DFT results

2H-molybdenum(IV) selenide, point defect Pdᵢ by r2SCAN+rVV10 → Q_Bader(Pd), q = 0 0.00 e
ceria (CeO2) (Fm-3m), interstitial Pd by DFT-r2SCAN → Q_Bader(Pd), q = +4 1.27 e, Q_Bader(Pd), q = +3 1.06 e, Q_Bader(Pd), q = +2 0.87 e, Q_Bader(Pd), q = +1 0.63 e, Q_Bader(Pd), q = 0 0.37 e, Q_Bader(Pd), q = -1 0.31 e